Simulation summary

rVV10 gives SnSi2Ge3 [Cm, #8] (+2% biaxial strain in the (001) plane) an energy relative to the unstrained cell of 7.170 meV/atom and a mean in-plane stress, positive in tension of 2.190 GPa.

DFT-r2SCAN gives Co4P4SeS3 [R3, #146] (+1.2% biaxial strain in the (10-10) plane) an energy relative to the unstrained cell of 4.173 meV/atom and a mean in-plane stress, positive in tension of 4.027 GPa.

DFT-r2SCAN gives akimotoite (MgSiO3) [R-3] (-0.75% uniaxial strain along [1-100]) an energy relative to the unstrained cell of 0.607 meV/atom and a uniaxial stress, positive in tension of -2.969 GPa.

PET-OMat-S (machine-learned potential) predicts that GeSi2C3 [Cm] (+2% biaxial strain in the (001) plane) has an energy relative to the unstrained cell of 11.92 meV/atom and a mean in-plane stress, positive in tension of 7.976 GPa.

DFT (LDA) gives wurtzite BP [P63mc] (+0.8% uniaxial strain along [0001]) an energy relative to the unstrained cell of 0.875 meV/atom and a uniaxial stress, positive in tension of 3.752 GPa.

DFT-PBEsol gives beta-gallium nitride (-1.6% biaxial strain in the (001) plane) an energy relative to the unstrained cell of 4.952 meV/atom and a mean in-plane stress, positive in tension of -4.361 GPa.

DFT-r2SCAN predicts that titanium platinum nickel germanide (Ti2PtNiGe2) [R3m, #160] (-1% uniaxial strain along [0001]) has an energy relative to the unstrained cell of 1.207 meV/atom and a uniaxial stress, positive in tension of -2.393 GPa.

MACE-MPA-0 (machine-learned potential) gives Al5AsSb4 [R3m, #160] (+2.25% shear strain between [0001] and [11-20]) an energy relative to the unstrained cell of 1.029 meV/atom and a shear stress of 0.513 GPa.

DFT-PBEsol gives Ba2LaTaO6 [R-3] (+2.4% biaxial strain in the (10-10) plane, other dimensions held) an energy relative to the unstrained cell of 15.04 meV/atom and a mean in-plane stress, positive in tension of 6.129 GPa.

SevenNet-l3i5 (machine-learned potential) predicts that the Zr-Sc-Ru-Pd compound Zr3Sc3Ru2Pd4 [I4/mmm, #139] (-0.8% biaxial strain in the (110) plane) has an energy relative to the unstrained cell of 0.509 meV/atom and a mean in-plane stress, positive in tension of -0.553 GPa.

MACE-MPA-0+D3(BJ) (machine-learned potential) predicts that H2HgNCl [Pmma] (-0.5% uniaxial strain along [010]) has an energy relative to the unstrained cell of 0.030 meV/atom and a uniaxial stress, positive in tension of -0.123 GPa.

AM05 predicts that sodium lithium beryllium antimonide (NaLiBe2Sb2) [P-3m1, #164] (+1.2% uniaxial strain along [11-20]) has an energy relative to the unstrained cell of 0.787 meV/atom and a uniaxial stress, positive in tension of 1.165 GPa.

PBEsol+D3 predicts that Te (tellurium) [P3121, #152] (-1% uniaxial strain along [0001]) (remark: doubtful: it relaxed to a cell whose proportions differ from the given one's by over 8%) has an energy relative to the unstrained cell of 0.604 meV/atom and a uniaxial stress, positive in tension of -0.613 GPa.

DFT-r2SCAN predicts that barium scandium oxide (Ba3Sc4O9) [R-3, #148] (+1.5% biaxial strain in the (11-20) plane) has an energy relative to the unstrained cell of 5.533 meV/atom and a mean in-plane stress, positive in tension of 4.001 GPa.

PET-OMat-S (machine-learned potential) predicts that Y3AsTe2 [P-3m1, #164] (-0.75% biaxial strain in the (0001) plane) has an energy relative to the unstrained cell of 0.870 meV/atom and a mean in-plane stress, positive in tension of -0.642 GPa.

PET-MAD-S 1.6 (machine-learned potential) gives the La-Ir-Zn compound LaIrZn [P-6m2, #187] (+2.4% uniaxial strain along [1-100], other dimensions held) an energy relative to the unstrained cell of 4.041 meV/atom and a uniaxial stress, positive in tension of 2.367 GPa.